Relaxed structures from a DFT study of an In vacancy near the interface of HfO2 on In-terminated InAs(001)

They can include metastable forms and reference structures, such as a clean host or a free molecule. Learned potentials proposed many of the starting structures, and made any amorphous part.

A periodic cell (As40H2Hf42In47O95, charge -2, net moment 1 μB), relaxed in r2SCAN:
226
Lattice="12.2171 0 0 0 12.2171 0 -0.5656 0.4822 28.2393" pbc="T T T"
In 5.981 9.445 0.005
In 11.886 2.964 0.302
O 0.956 0.231 0.411
In 5.875 3.154 0.359
In 8.686 6.742 0.408
In 9.254 11.938 0.427
In 2.775 6.457 0.729
As 0.929 11.045 1.536
As 4.358 1.355 1.575
As 7.322 4.92 1.729
As 10.635 7.883 1.665
As 10.307 1.668 1.842
As 1.213 4.652 1.774
As 4.479 8.102 1.784
As 7.328 10.882 1.796
In 3.006 3.074 3.031
In 2.893 9.816 3.053
In 8.982 9.331 3.199
In 5.903 0.343 3.345
In 8.854 3.399 3.277
In 12.002 6.295 3.286
In 5.854 6.413 3.35
In 11.898 0.206 3.413
As 1.378 8.017 4.582
As 1.355 1.761 4.742
As 4.272 4.787 4.709
As 10.469 4.802 4.828
As 7.467 7.873 4.826
As 7.448 1.819 4.866
As 10.38 10.864 4.866
As 4.424 10.978 4.871
In 2.791 6.407 6.204
In 2.814 0.241 6.337
In 5.83 3.339 6.31
In 12.06 3.269 6.306
In 12.033 9.342 6.276
In 8.919 0.231 6.393
In 8.945 6.323 6.364
In 5.914 9.386 6.356
As 10.532 1.735 7.848
As 1.3 4.889 7.832
As 4.359 7.827 7.828
As 1.339 10.856 7.843
As 4.322 1.795 7.861
As 7.377 4.824 7.871
As 10.503 7.846 7.855
As 7.425 10.897 7.929
In 8.981 3.295 9.315
In 5.829 0.226 9.366
In 2.81 3.344 9.385
In 5.856 6.343 9.43
In 2.862 9.336 9.409
In 8.981 9.325 9.438
In 12.014 12.358 9.366
In 12.001 6.365 9.451
As 7.437 1.762 10.784
As 1.275 1.739 10.859
As 10.408 4.845 10.932
As 10.625 10.751 10.949
As 4.401 10.851 10.938
As 4.294 4.873 10.983
As 7.404 7.826 10.998
As 1.325 7.875 11.027
In 8.931 12.307 12.169
In 5.982 3.354 12.311
In 11.911 3.23 12.367
In 2.805 12.401 12.353
In 8.899 6.309 12.593
In 2.782 6.37 12.639
In 5.941 9.381 12.585
In -0.032 9.403 12.752
As 4.497 1.696 13.663
As 10.217 1.717 13.733
As 7.724 10.826 13.926
As 1.232 4.615 14.018
As 7.334 4.714 14.145
As 10.574 7.678 14.163
As 4.286 7.988 14.187
As 1.515 11.099 14.24
In 5.999 12.37 15.129
In 3.077 3.174 15.236
In 11.822 0.457 15.311
In 8.504 2.722 15.512
In 11.498 5.543 15.522
In 5.579 6.118 15.505
In 9.416 9.454 15.716
In 3.235 9.758 15.964
O 10.052 4.137 16.149
O 3.908 4.91 16.084
O 11.066 10.826 16.06
O 5.169 10.834 16.261
O 6.659 1.694 16.479
O 2.721 1.726 16.627
O -0.145 2.023 16.798
H 8.197 9.347 16.932
O 9.418 1.687 17.198
O 1.565 9.279 17.329
O 10.887 8.367 17.577
O 11.781 5.363 17.704
O 5.602 6.349 17.671
O 8.422 6.544 17.661
Hf 10.7 3.226 17.844
O 4.12 9.071 17.841
Hf -0.269 10.132 17.751
Hf 1.45 1.714 18.047
Hf 3.856 5.294 18.094
Hf 5.669 10.374 18.218
Hf 5.823 1.808 18.312
O 4.688 3.36 18.338
O 0.777 11.961 18.313
Hf 10.236 6.724 18.498
O 4.882 12.285 18.544
O 2.265 3.925 18.57
O 10.107 10.899 18.638
O 7.518 11.406 18.551
O 2.296 6.555 18.715
Hf 9.071 0.499 18.816
Hf 7.073 6.81 19.012
O 6.908 8.89 19.017
Hf 2.568 8.687 19.108
O 0.094 3.092 19.235
O 9.734 4.598 19.156
O 7.547 2.021 19.289
Hf 0.751 5.16 19.471
O 2.595 1.318 19.697
O 10.023 2.121 19.652
O 0.461 9.619 19.683
Hf 8.627 9.966 19.749
O 2.886 10.601 19.802
O 9.014 7.767 19.868
O 11.758 6.881 19.959
O 4.359 5.128 20.065
O 7.225 5.068 20.084
O 4.334 7.938 20.227
Hf 3.46 3.224 20.268
Hf 8.473 3.497 20.336
O 5.328 10.455 20.289
Hf 1.203 11.517 20.436
O 5.038 1.893 20.465
Hf 4.218 12.127 20.517
O 11.704 12.538 20.599
O 8.972 11.849 20.776
O 2.143 4.917 21.001
Hf 11.514 2.369 21.149
O 1.834 7.861 21.134
O 10.216 9.524 21.218
Hf -0.065 8.423 21.277
O -0.291 4.569 21.399
Hf 3.465 6.519 21.434
O 6.876 7.301 21.479
Hf 5.623 8.914 21.554
O 7.678 9.753 21.741
O 1.201 2.543 21.861
O 2.599 12.224 21.851
O 5.794 12.329 21.945
O 6.957 3.269 22.036
O 9.741 3.254 21.965
O 8.873 5.836 22.041
Hf 8.886 7.94 22.009
Hf 10.537 11.507 22.108
O 0.383 10.461 22.163
O 3.708 2.918 22.31
Hf 6.899 5.283 22.311
O 4.999 5.59 22.513
Hf 5.484 1.952 22.623
O 10.861 7.403 22.616
O 11.19 1.143 22.77
Hf 10.536 5.05 22.825
O 4.27 8.024 22.827
Hf 1.404 4.502 22.901
Hf 2.246 1.49 23.302
O 2.734 5.899 23.334
O 5.606 10.095 23.324
Hf 7.164 11.407 23.252
O 9.05 12.259 23.517
O 0.056 5.634 23.873
O 10.791 10.499 23.947
O 8.653 7.991 23.981
O 4.031 1.034 24.097
O 6.64 1.029 24.126
O 11.139 3.459 24.141
Hf 9.966 1.829 24.234
O 6.871 5.321 24.336
O 1.831 3.232 24.353
Hf 4.58 6.147 24.428
Hf 0.668 10.542 24.376
O 2.706 10.428 24.459
O 1.107 12.574 24.516
Hf 4.258 9.229 24.621
O 9.822 5.642 24.688
O 0.402 8.505 24.662
Hf 10.646 7.72 24.783
O 8.407 2.926 24.927
O 7.797 10.467 25.014
O 5.819 7.805 25.112
O 3.229 7.595 25.287
O 4.22 4.508 25.373
O 10.799 0.855 25.699
Hf 11.626 4.688 25.741
Hf 7.59 8.505 25.707
Hf 9.762 11.165 25.72
Hf 8.219 4.777 25.863
Hf 6.913 1.74 26.004
Hf 3.713 12.253 25.951
Hf 1.357 7.315 26.082
O 9.816 9.017 26.076
O 1.352 5.296 26.215
O -0.219 10.885 26.212
Hf 2.647 3.747 26.346
O 11.534 6.72 26.253
O 4.764 10.386 26.287
O 2.57 1.739 26.417
O 8.276 0.512 26.604
Hf 0.717 0.748 26.638
O 8.13 6.656 26.62
O 5.282 0.968 26.782
O 0.262 2.983 26.836
O 6.859 3.571 26.98
O 10.027 4.321 26.986
O 2.179 11.611 26.981
H 2.906 6.747 27.372
O 0.967 8.359 27.725
O 7.087 8.834 27.666
O 9.889 11.036 27.756
O 3.462 4.319 28.02
In 11.559 9.707 28.035

A periodic cell (As40H2Hf42In47O95, charge -1), relaxed in r2SCAN:
226
Lattice="12.2171 0 0 0 12.2171 0 -0.5656 0.4822 28.2393" pbc="T T T"
In 5.98 9.443 0.005
In 11.88 2.965 0.3
O 0.952 0.215 0.417
In 5.878 3.155 0.354
In 8.683 6.737 0.411
In 9.252 11.939 0.427
In 2.769 6.46 0.729
As 0.912 11.028 1.536
As 4.356 1.361 1.578
As 7.32 4.917 1.741
As 10.63 7.881 1.673
As 10.306 1.669 1.849
As 1.209 4.653 1.777
As 4.473 8.106 1.792
As 7.327 10.882 1.799
In 3.001 3.078 3.031
In 2.888 9.821 3.057
In 8.978 9.331 3.201
In 5.899 0.34 3.344
In 8.851 3.394 3.286
In 11.998 6.292 3.291
In 11.896 0.203 3.416
In 5.848 6.415 3.354
As 1.374 8.012 4.595
As 1.352 1.763 4.75
As 4.267 4.786 4.719
As 10.465 4.801 4.84
As 7.462 7.875 4.834
As 7.441 1.811 4.879
As 10.375 10.863 4.874
As 4.422 10.98 4.883
In 2.789 6.406 6.212
In 2.809 0.243 6.342
In 5.825 3.338 6.316
In 12.053 3.265 6.313
In 12.028 9.342 6.28
In 8.917 0.227 6.402
In 8.937 6.322 6.37
In 5.91 9.385 6.363
As 1.292 4.887 7.846
As 4.354 7.828 7.839
As 10.528 1.731 7.861
As 4.314 1.796 7.875
As 7.37 4.824 7.881
As 10.497 7.845 7.864
As 1.333 10.856 7.852
As 7.425 10.89 7.947
In 8.972 3.291 9.318
In 5.825 0.226 9.375
In 2.802 3.345 9.396
In 5.85 6.344 9.434
In 2.859 9.339 9.412
In 12.009 12.353 9.374
In 11.992 6.364 9.46
In 8.983 9.318 9.454
As 7.433 1.76 10.793
As 1.266 1.738 10.868
As 10.398 4.841 10.938
As 4.396 10.85 10.944
As 4.285 4.879 10.993
As 7.395 7.825 11.01
As 1.32 7.877 11.032
As 10.62 10.753 10.969
In 8.898 12.288 12.19
In 5.963 3.343 12.31
In 11.901 3.228 12.372
In 2.804 12.405 12.354
In 8.894 6.308 12.593
In 2.771 6.371 12.646
In 5.949 9.402 12.595
In -0.037 9.399 12.756
As 4.494 1.688 13.672
As 10.205 1.709 13.727
As 1.236 4.603 14.016
As 7.735 10.801 13.962
As 7.325 4.713 14.133
As 10.576 7.663 14.16
As 4.288 7.987 14.176
As 1.504 11.101 14.231
In 6.004 12.36 15.127
In 3.086 3.175 15.245
In 11.8 0.452 15.318
In 8.51 2.733 15.512
In 11.514 5.54 15.519
In 5.581 6.122 15.502
In 9.47 9.367 15.818
In 3.23 9.747 15.965
O 10.062 4.14 16.136
O 3.911 4.92 16.072
O 11.079 10.812 16.057
O 5.137 10.837 16.251
O 6.673 1.707 16.456
O 2.72 1.723 16.623
O -0.143 2.015 16.791
H 8.137 9.35 16.908
O 9.42 1.696 17.187
O 1.571 9.281 17.319
O 10.864 8.377 17.549
O 11.786 5.37 17.689
O 5.61 6.353 17.656
O 8.425 6.555 17.65
Hf 10.707 3.229 17.84
O 4.124 9.064 17.834
Hf -0.249 10.152 17.76
Hf 1.454 1.716 18.047
Hf 3.86 5.3 18.089
Hf 5.668 10.377 18.215
Hf 5.831 1.815 18.299
O 4.696 3.366 18.322
O 0.778 11.96 18.305
Hf 10.236 6.722 18.497
O 7.52 11.408 18.537
O 4.89 12.292 18.533
O 2.272 3.93 18.559
O 10.106 10.896 18.624
O 2.299 6.559 18.707
Hf 9.073 0.501 18.808
Hf 7.077 6.815 19.007
O 6.908 8.895 19.016
O 9.739 4.605 19.142
Hf 2.577 8.687 19.112
O 0.1 3.097 19.224
O 7.553 2.026 19.275
Hf 0.759 5.165 19.467
O 10.029 2.126 19.639
O 2.603 1.326 19.691
O 0.468 9.614 19.68
Hf 8.626 9.97 19.75
O 2.888 10.61 19.788
O 11.761 6.887 19.946
O 9.015 7.768 19.863
O 4.367 5.135 20.055
O 7.232 5.074 20.076
O 4.333 7.944 20.224
Hf 3.471 3.227 20.26
Hf 8.476 3.5 20.329
O 5.329 10.46 20.28
O 5.049 1.899 20.452
Hf 1.208 11.512 20.451
Hf 4.223 12.135 20.509
O 11.713 12.539 20.593
O 8.979 11.854 20.762
O 2.15 4.916 20.994
Hf 11.518 2.371 21.144
O 1.837 7.859 21.131
O 10.219 9.526 21.212
Hf -0.062 8.421 21.278
O -0.285 4.575 21.391
Hf 3.471 6.52 21.434
O 6.878 7.305 21.477
Hf 5.626 8.919 21.553
O 7.68 9.759 21.738
O 2.605 12.225 21.847
O 1.2 2.542 21.862
O 5.794 12.333 21.942
O 6.964 3.272 22.027
O 9.746 3.259 21.953
O 8.876 5.841 22.038
Hf 8.887 7.943 22.009
Hf 10.537 11.509 22.106
O 0.387 10.458 22.16
O 3.712 2.914 22.3
Hf 6.904 5.285 22.309
O 5.003 5.585 22.509
Hf 5.49 1.954 22.62
O 10.864 7.404 22.613
O 11.186 1.144 22.762
Hf 10.54 5.051 22.82
O 4.276 8.023 22.824
Hf 1.408 4.502 22.896
Hf 2.248 1.492 23.304
O 2.739 5.898 23.33
O 5.606 10.095 23.323
Hf 7.16 11.41 23.26
O 9.048 12.26 23.509
O 0.06 5.633 23.87
O 10.794 10.504 23.944
O 8.659 7.996 23.983
O 4.034 1.038 24.098
O 6.639 1.031 24.127
O 11.139 3.459 24.135
Hf 9.966 1.829 24.231
O 6.874 5.325 24.333
O 1.835 3.234 24.35
Hf 4.586 6.146 24.426
Hf 0.67 10.543 24.379
O 2.708 10.427 24.458
O 1.107 12.576 24.515
Hf 4.259 9.228 24.622
O 9.825 5.642 24.685
O 0.404 8.505 24.662
Hf 10.65 7.718 24.782
O 8.408 2.927 24.926
O 7.801 10.466 25.018
O 5.824 7.807 25.111
O 3.233 7.592 25.286
O 4.225 4.508 25.371
O 10.797 0.855 25.695
Hf 11.629 4.685 25.738
Hf 7.591 8.503 25.71
Hf 9.763 11.168 25.719
Hf 8.223 4.778 25.86
Hf 6.913 1.744 26.006
Hf 3.716 12.256 25.952
Hf 1.36 7.312 26.079
O 9.83 9.018 26.082
O 1.355 5.294 26.215
O -0.219 10.885 26.213
Hf 2.652 3.748 26.344
O 11.538 6.716 26.251
O 4.765 10.386 26.289
O 2.57 1.739 26.418
O 8.276 0.515 26.607
Hf 0.718 0.745 26.641
O 8.134 6.656 26.623
O 5.282 0.973 26.787
O 0.26 2.981 26.84
O 6.862 3.574 26.983
O 10.029 4.322 26.984
O 2.181 11.61 26.98
H 2.909 6.748 27.376
O 0.963 8.355 27.724
O 7.085 8.83 27.67
O 9.887 11.039 27.757
O 3.465 4.319 28.021
In 11.539 9.685 28.015

A periodic cell (As40H2Hf42In47O95, charge -3), relaxed in r2SCAN:
226
Lattice="12.2171 0 0 0 12.2171 0 -0.5656 0.4822 28.2393" pbc="T T T"
In 5.827 9.602 0.043
In 0.276 9.656 0.113
In 11.842 2.774 0.247
In 5.865 3.085 0.375
In 8.679 6.875 0.417
In 9.44 11.982 0.524
In 2.763 6.518 0.797
As 10.719 7.972 1.642
As 4.31 1.33 1.655
As 1.212 4.59 1.713
As 7.374 4.903 1.706
As 1.703 11.221 1.694
As 7.441 10.842 1.812
As 4.533 8.035 1.905
As 10.332 1.689 2.047
In 2.998 3.094 3.1
In 11.957 6.218 3.21
In 9.056 9.309 3.25
In 12.145 0.099 3.265
In 5.913 0.203 3.325
In 2.834 9.514 3.301
In 8.791 3.36 3.359
In 5.902 6.338 3.37
As 1.327 7.79 4.739
As 1.384 1.738 4.805
As 4.328 4.742 4.79
As 10.517 10.876 4.835
As 7.396 1.728 4.912
As 10.466 4.766 4.862
As 7.507 7.838 4.86
As 4.452 10.872 4.937
In 2.867 0.201 6.342
In 12.064 3.228 6.32
In 2.825 6.293 6.306
In 12.04 9.302 6.301
In 8.987 0.182 6.35
In 5.843 3.263 6.368
In 8.971 6.296 6.39
In 5.97 9.339 6.402
As 4.334 1.739 7.935
As 10.544 1.692 7.877
As 1.301 4.806 7.918
As 7.399 4.784 7.905
As 4.392 7.784 7.878
As 10.52 7.811 7.909
As 1.373 10.815 7.863
As 7.502 10.859 7.958
In 8.999 3.254 9.328
In 5.882 0.175 9.378
In 2.818 3.28 9.443
In 2.892 9.305 9.423
In -0.179 12.311 9.364
In 5.882 6.3 9.454
In 12.022 6.334 9.485
In 9.012 9.284 9.481
As 7.461 1.728 10.814
As 1.275 1.682 10.902
As 4.306 4.842 11.014
As 10.421 4.808 10.957
As 7.418 7.791 11.035
As 10.653 10.724 10.987
As 4.436 10.816 10.958
As 1.351 7.851 11.056
In 8.934 12.261 12.197
In 5.988 3.314 12.319
In 11.924 3.199 12.384
In 2.84 12.366 12.361
In 8.922 6.278 12.6
In 5.974 9.37 12.608
In 2.8 6.341 12.655
In -0.011 9.374 12.765
As 4.507 1.674 13.683
As 10.222 1.691 13.737
As 1.248 4.587 14.029
As 7.756 10.786 13.971
As 7.338 4.7 14.139
As 10.591 7.65 14.165
As 4.306 7.966 14.184
As 1.526 11.08 14.237
In 6.024 12.352 15.125
In 11.82 0.432 15.317
In 3.098 3.164 15.255
In 8.522 2.729 15.504
In 11.526 5.539 15.522
In 5.599 6.11 15.511
In 9.471 9.361 15.809
In 3.233 9.733 15.953
O 11.1 10.78 16.026
O 10.071 4.14 16.131
O 3.917 4.918 16.067
O 5.146 10.826 16.23
O 6.684 1.703 16.45
O 2.724 1.703 16.621
O -0.14 2.002 16.785
H 8.151 9.297 16.913
O 9.43 1.703 17.171
O 1.569 9.249 17.305
O 10.874 8.35 17.543
O 11.785 5.366 17.688
O 5.614 6.347 17.658
O 8.421 6.535 17.659
Hf -0.247 10.132 17.747
Hf 10.708 3.224 17.837
O 4.126 9.059 17.809
Hf 1.452 1.685 18.04
Hf 3.86 5.3 18.085
Hf 5.668 10.376 18.194
Hf 5.834 1.82 18.29
O 4.702 3.372 18.295
O 0.79 11.934 18.271
O 2.277 3.927 18.547
Hf 10.229 6.713 18.506
O 7.522 11.399 18.493
O 4.894 12.296 18.503
O 10.109 10.872 18.562
O 2.285 6.549 18.686
Hf 9.079 0.485 18.782
Hf 7.074 6.808 19.02
O 6.899 8.891 19.001
Hf 2.574 8.679 19.095
O 0.113 3.085 19.198
O 9.746 4.594 19.151
O 7.556 2.023 19.267
Hf 0.761 5.161 19.452
O 10.029 2.119 19.633
O 2.601 1.304 19.686
O 0.462 9.604 19.674
Hf 8.631 9.957 19.725
O 2.893 10.603 19.75
O 9.015 7.772 19.853
O 11.75 6.867 19.966
O 4.363 5.128 20.051
O 7.229 5.063 20.068
O 4.331 7.927 20.172
Hf 3.468 3.224 20.252
Hf 8.457 3.497 20.333
O 5.333 10.475 20.252
O 5.045 1.905 20.43
Hf 1.22 11.481 20.454
Hf 4.232 12.147 20.488
O 11.744 12.522 20.551
O 9.025 11.835 20.67
O 2.136 4.923 20.978
Hf 11.543 2.37 21.111
O 1.833 7.863 21.101
O 10.226 9.527 21.212
Hf -0.069 8.419 21.291
O -0.298 4.535 21.382
Hf 3.465 6.528 21.422
O 6.872 7.299 21.448
Hf 5.619 8.916 21.505
O 7.679 9.765 21.682
O 1.231 2.512 21.834
O 2.643 12.168 21.842
O 5.782 12.366 21.941
O 9.718 3.236 21.979
O 6.966 3.291 22.043
O 8.87 5.849 22.04
Hf 8.867 7.96 22.023
Hf 10.546 11.511 22.083
O 0.395 10.43 22.165
O 3.718 2.966 22.272
Hf 6.897 5.299 22.357
O 4.995 5.635 22.527
O 10.848 7.442 22.649
O 11.168 1.162 22.684
Hf 5.47 1.966 22.661
Hf 10.547 5.08 22.825
O 4.209 8.08 22.758
Hf 1.422 4.459 22.876
O 5.59 10.091 23.227
O 8.976 12.305 23.25
Hf 2.304 1.446 23.298
O 2.707 5.907 23.298
Hf 7.118 11.445 23.263
O 0.078 5.613 23.823
Hf 9.792 1.926 23.963
O 8.572 8.056 23.968
O 10.788 10.629 24.026
O 4.094 1.104 24.072
O 6.696 1.067 24.145
O 11.07 3.493 24.132
O 1.863 3.176 24.322
O 0.949 12.617 24.308
O 6.88 5.319 24.352
Hf 4.478 6.157 24.443
Hf 0.673 10.609 24.422
Hf 4.259 9.287 24.586
O 9.828 5.728 24.684
O 0.35 8.575 24.708
Hf 10.573 7.804 24.829
O 2.702 10.578 24.828
O 8.376 3.009 24.911
O 5.75 7.795 25.048
O 7.812 10.571 24.998
O 3.173 7.667 25.262
O 4.111 4.523 25.374
O 10.604 0.91 25.455
Hf 11.622 4.794 25.715
Hf 7.448 8.607 25.729
Hf 9.676 11.184 25.789
Hf 8.229 4.856 25.907
Hf 7.005 1.812 26.03
O 9.68 9.087 26.047
O 5.145 10.389 26.002
Hf 1.339 7.396 26.143
O 1.402 5.362 26.16
Hf 3.839 12.197 26.231
Hf 2.535 3.651 26.33
O 11.53 6.794 26.267
O 0.067 11.104 26.312
Hf 0.282 1.035 26.388
O 2.35 1.42 26.453
O 0.324 3.16 26.614
O 8.088 6.757 26.603
O 8.267 0.502 26.718
O 5.269 1.253 26.725
O 6.924 3.629 27.016
O 10.037 4.324 26.962
H 2.885 6.736 27.429
O 6.958 8.883 27.677
O 1.008 8.468 27.783
O 10.024 11.045 27.777
O 3.643 11.354 27.934
O 3.421 4.116 27.971
O -0.485 1.194 28.136

A periodic cell (As40H2Hf42In47O95, charge -2, net moment 1 μB), relaxed in r2SCAN:
226
Lattice="12.2171 0 0 0 12.2171 0 -0.5656 0.4822 28.2393" pbc="T T T"
O 0.381 0.685 0.042
In 5.806 9.599 0.01
In 11.937 2.741 0.252
In 5.865 3.084 0.325
In 8.646 6.852 0.415
In 9.342 11.93 0.466
In 2.767 6.484 0.771
As 4.338 1.34 1.64
As 10.692 7.947 1.631
As 1.223 4.584 1.717
As 7.345 4.897 1.702
As 7.406 10.812 1.811
As 10.273 1.687 1.923
As 4.544 8.008 1.864
As 1.337 10.905 1.877
In 3.036 3.106 3.075
In 11.973 6.221 3.204
In 9.049 9.31 3.245
In 5.944 0.244 3.313
In 12.007 0.235 3.329
In 8.802 3.37 3.324
In 5.9 6.335 3.378
In 2.969 9.467 3.361
As 1.33 7.808 4.73
As 1.397 1.763 4.782
As 4.324 4.747 4.792
As 10.468 4.772 4.84
As 10.49 10.873 4.848
As 7.423 1.748 4.906
As 7.505 7.839 4.854
As 4.485 10.926 4.944
In 2.842 0.205 6.347
In 12.063 3.241 6.314
In 2.826 6.298 6.312
In 12.042 9.312 6.309
In 8.975 0.19 6.373
In 5.85 3.27 6.365
In 8.968 6.293 6.385
In 5.974 9.343 6.407
As 4.328 1.746 7.919
As 10.549 1.702 7.872
As 1.297 4.814 7.912
As 7.399 4.789 7.901
As 4.389 7.794 7.873
As 10.517 7.813 7.897
As 1.368 10.82 7.868
As 7.493 10.865 7.965
In 9 3.26 9.329
In 5.868 0.183 9.382
In 2.819 3.287 9.442
In 2.891 9.31 9.431
In -0.182 12.323 9.372
In 5.881 6.307 9.453
In 12.016 6.34 9.486
In 9.013 9.287 9.482
As 7.456 1.734 10.807
As 1.275 1.693 10.901
As 4.303 4.849 11.009
As 10.417 4.815 10.956
As 7.416 7.798 11.031
As 10.65 10.73 10.985
As 4.429 10.823 10.961
As 1.345 7.856 11.053
In 8.927 12.266 12.195
In 5.986 3.32 12.318
In 11.919 3.206 12.387
In 2.832 12.373 12.368
In 8.915 6.283 12.604
In 5.972 9.376 12.611
In 2.794 6.346 12.657
In -0.017 9.377 12.769
As 4.505 1.679 13.681
As 10.215 1.695 13.736
As 1.244 4.592 14.029
As 7.754 10.789 13.969
As 7.337 4.7 14.14
As 10.584 7.654 14.169
As 4.301 7.972 14.182
As 1.516 11.085 14.241
In 6.022 12.355 15.124
In 11.809 0.439 15.324
In 3.096 3.168 15.253
In 8.518 2.724 15.513
In 11.518 5.537 15.524
In 5.596 6.113 15.507
In 9.468 9.362 15.819
In 3.231 9.739 15.955
O 11.084 10.795 16.044
O 10.063 4.138 16.137
O 3.914 4.923 16.063
O 5.15 10.826 16.228
O 6.687 1.705 16.451
O 2.716 1.707 16.616
O -0.147 2.01 16.788
H 8.136 9.324 16.911
O 9.425 1.696 17.191
O 1.564 9.261 17.309
O 10.863 8.365 17.548
O 11.78 5.373 17.689
O 5.612 6.349 17.655
O 8.421 6.545 17.66
Hf 10.702 3.228 17.844
O 4.125 9.065 17.812
Hf -0.251 10.142 17.756
Hf 1.448 1.698 18.038
Hf 3.858 5.302 18.081
Hf 5.675 10.377 18.191
Hf 5.836 1.825 18.292
O 4.698 3.372 18.29
O 0.779 11.946 18.281
O 2.271 3.928 18.544
Hf 10.228 6.721 18.509
O 7.525 11.406 18.527
O 4.898 12.298 18.498
O 10.109 10.888 18.605
O 2.284 6.552 18.686
Hf 9.079 0.496 18.813
Hf 7.07 6.811 19.017
O 6.902 8.894 19.01
Hf 2.573 8.683 19.094
O 0.107 3.091 19.205
O 9.744 4.603 19.155
O 7.554 2.032 19.278
Hf 0.758 5.166 19.451
O 10.027 2.13 19.648
O 2.592 1.303 19.686
O 0.458 9.612 19.679
Hf 8.63 9.964 19.742
O 2.887 10.606 19.75
O 9.017 7.781 19.862
O 4.359 5.128 20.048
O 11.752 6.875 19.966
O 7.229 5.073 20.072
Hf 3.464 3.227 20.248
O 4.332 7.922 20.172
O 5.325 10.468 20.246
Hf 8.459 3.507 20.343
O 5.038 1.906 20.424
Hf 1.219 11.497 20.449
Hf 4.228 12.144 20.477
O 11.732 12.524 20.569
O 9.005 11.851 20.735
O 2.133 4.925 20.98
Hf 11.537 2.378 21.122
O 1.835 7.866 21.105
O 10.222 9.533 21.234
Hf -0.065 8.422 21.29
O -0.297 4.543 21.386
Hf 3.463 6.525 21.421
O 6.874 7.305 21.46
Hf 5.613 8.913 21.5
O 7.674 9.769 21.695
O 1.223 2.513 21.845
O 2.645 12.175 21.841
O 5.797 12.363 21.907
O 9.723 3.246 21.99
O 6.963 3.296 22.036
O 8.873 5.851 22.041
Hf 8.869 7.955 22.025
Hf 10.561 11.511 22.102
O 0.401 10.439 22.166
O 3.715 2.967 22.267
Hf 6.899 5.302 22.358
O 4.996 5.631 22.522
Hf 5.471 1.965 22.635
O 10.852 7.439 22.649
O 11.16 1.166 22.701
Hf 10.551 5.084 22.825
O 4.214 8.079 22.759
Hf 1.42 4.463 22.879
O 5.585 10.108 23.221
Hf 7.133 11.434 23.2
Hf 2.311 1.451 23.3
O 2.715 5.903 23.305
O 9.024 12.26 23.395
O 0.082 5.624 23.832
Hf 9.844 1.923 24.029
O 8.589 8.05 23.977
O 10.83 10.612 24.041
O 4.105 1.105 24.062
O 6.703 1.065 24.1
O 11.1 3.497 24.134
O 1.873 3.184 24.324
O 0.966 12.613 24.323
O 6.875 5.321 24.356
Hf 4.494 6.143 24.441
Hf 0.716 10.604 24.412
Hf 4.276 9.278 24.578
O 9.831 5.721 24.686
O 0.371 8.568 24.698
Hf 10.589 7.805 24.819
O 2.737 10.582 24.806
O 8.385 3.012 24.9
O 5.763 7.789 25.042
O 7.777 10.534 24.965
O 3.189 7.658 25.259
O 4.124 4.513 25.384
O 10.65 0.917 25.532
Hf 11.616 4.789 25.722
Hf 7.453 8.588 25.726
Hf 9.624 11.193 25.684
Hf 8.243 4.849 25.906
Hf 6.98 1.818 25.977
O 9.709 9.109 26.042
O 5.146 10.376 26.018
Hf 1.353 7.373 26.113
O 1.398 5.345 26.171
Hf 3.848 12.188 26.215
Hf 2.543 3.642 26.323
O 11.532 6.796 26.263
O 0.181 11.073 26.337
Hf 0.342 0.987 26.441
O 2.384 1.431 26.434
O 0.314 3.133 26.612
O 8.101 6.75 26.607
O 8.228 0.5 26.657
O 5.269 1.249 26.724
O 6.913 3.626 27
O 10.042 4.312 26.964
H 2.905 6.737 27.41
O 6.955 8.875 27.679
O 10.026 11.108 27.692
O 1.005 8.436 27.765
O 3.614 11.357 27.925
O 3.411 4.128 27.975
In -0.415 10.001 28.185
